Ta₅Cu (C2/m)
functional: DFT (PBEsol)
E_f: 0.17 eV per atom

Ag₃AuSb₄Te₄ (P1̄), P1̄ configuration, 33% heteroatomic pairs
functional: DFT (PBEsol)
atomic volume: 26.5 A^3/atom

K₂O (P4₂/mnm)
functional: TM
conduction-band effective mass: 0.32 m₀

Mg₅CuIn (P4/mmm)
functional: MACE-MPA-0 (machine-learned potential)
lowest ω_opt(Γ) (< 0 if imaginary): 88.61 cm⁻¹

ScBi₃Ru₂O₉ (C2/m)
functional: HSE06 hybrid DFT
remark: doubtful: it includes the strain energy of another functional's geometry
E_f: -1.23 eV per atom

C₆H₄ClNO₂ (P1), at p = 4 GPa
functional: rVV10
lowest ω_opt(Γ) (< 0 if imaginary): 91.71 cm⁻¹

ordered SrNiSn₀.₅Si₁.₅ (Cm), +1.5% strain applied along the [100] axis
functional: HISS
atomic volume: 19.6 A^3/atom

Nb₂Fe₃Pt₃ (Pmmm)
functional: r2SCAN meta-GGA
atomic volume: 14.3 A^3/atom

Mg2Pd2TeSeO12 (C2)
functional: HSE03
conduction-band effective mass: 1.84 m₀

Al₃B₃N₃SbP₂ (P31m), +1.5% equibiaxial strain in (0001), other strain components zero
functional: DFT (PBEsol)
median optical transition energy E_med: 5.132 eV
strain energy per atom: 6.344 meV per atom
average in-plane stress (σ_xx + σ_yy)/2 (tensile > 0): 5.711 GPa

Rh₃P₂ (P4̄m2)
functional: HSE06 hybrid DFT
atomic volume: 13.6 A^3/atom

alpha-MoB2 (P6/mmm)
functional: DFT (PBEsol)
E_f: -0.34 eV per atom
lab value: formation enthalpy -96.2 kJ/mol (hexagonal, 298 K)

K2NiF4-type Ca₂GeO₄ (I4/mmm)
functional: DFT (PBEsol)
conduction-band effective mass: 0.44 m₀

NbPt₂ (Fd3̄m)
functional: DFT (PBEsol)
Poisson's ratio ν_H in the Hill approximation: 0.291
longitudinal sound speed in the polycrystalline material: 5.171 km/s
speed of sound (shear waves, polycrystal): 2.810 km/s
θ_D from the mean sound velocity: 368.5 K

WCo₇ (Fm3̄m), in the unit cell of WCu₇
functional: OFR2
calculated band-gap energy: 0.00 eV

MgAl2O4 spinel (Fd-3m), -1.5% biaxial strain in the (110) plane, other dimensions held
functional: TASK
conduction-band effective mass: 0.43 m₀

Y₄Co₃Zn (Pmm2), +1% equibiaxial strain in (010), other strain components zero
functional: PBEsol+DMFT
largest long-lived d-shell local moment in the paramagnetic state: 0.362 μB
max. instantaneous d moment: 1.471 μB
quasiparticle mass renormalization: 1.358

PbZrO₃ (P2₁/m), +2.4% strain applied along the [010] axis
functional: HSE06+BSE
BSE refractive index at 589 nm: 2.632
lab value: unstrained PbZrO3 (Pbam): refractive index 2.2 (at 589 nm, greatest principal value)

MnCr₂SiSe₆ (R3), biaxially strained by -1% in the (0001) plane
functional: DFT (PBEsol)
net magnetization: 0.93 μB per atom

Sc₆PtTe₂ (P6̄2m)
functional: HSE06 hybrid DFT
remark: doubtful: it includes the strain energy of another functional's geometry
E_f: -0.99 eV per atom

Zn₃SeTe₂ (C222), biaxially strained by +1.5% in the (001) plane
functional: DFT (PBEsol)
strain energy per atom: 2.568 meV per atom
average in-plane stress (σ_xx + σ_yy)/2 (tensile > 0): 1.341 GPa
orientationally averaged effective hole mass (harmonic average): 0.308 m₀

SnTe₂ (P6₃mc)
functional: TPSS
DOS near E_F (about ±0.2 eV): 0.453 states/eV per atom

NiAg₂Sn₄ (C2/m)
functional: optPBE-vdW
DOS near E_F (about ±0.2 eV): 0.419 states/eV per atom

Fe₅Co₂Pt (R3m), in the unit cell of Fe₅Co₂Ni
functional: r2SCAN meta-GGA
net magnetization: 2.27 μB per atom

AsS (C2/c), at p = 3 GPa
functional: optB88-vdW
calculated smallest valence-to-conduction band gap at the same k-point: 1.156 eV

ordered Ga₀.₂Al₀.₈P (I4̄m2)
functional: DFT (PBEsol)
speed of sound (shear waves, polycrystal): 4.171 km/s
θ_D from the mean sound velocity: 505.7 K

Co4CuIn (F-43m)
functional: MS-PBEl
net magnetization: 1.10 μB per atom

TiPt₂S₅Se (Cm)
functional: PBE0
calculated smallest valence-to-conduction band gap at the same k-point: 2.048 eV

Fe₅Co₂Pt₂Ni (P4mm), +2.4% equibiaxial strain in (100), other strain components zero
functional: DFT (PBEsol)
DOS near E_F (about ±0.2 eV): 0.847 states/eV per atom
spin polarization near E_F: -58.07 %
largest on-site spin moment: 2.934 μB
strain energy per atom: 20.21 meV per atom
average in-plane stress (σ_xx + σ_yy)/2 (tensile > 0): 10.79 GPa

TiNb₂AlC₂ (P6₃/mmc)
functional: MACE-MPA-0 (machine-learned potential)
Voigt–Reuss–Hill shear modulus: 128.0 GPa
Young's modulus (Voigt–Reuss–Hill average): 322.3 GPa
C11: 395.6 GPa
C12: 148.2 GPa
C13: 136.9 GPa
C33: 368.5 GPa

Cs₄BeAsP (R3m)
functional: r2SCAN meta-GGA
E_f: -0.54 eV per atom

CoCuBi (F-43m)
functional: DFT (PBEsol)
remark: doubtful: the cell is unstable against strain in DFT
C11: 74.54 GPa
C12: 97.30 GPa
C44: 1.21 GPa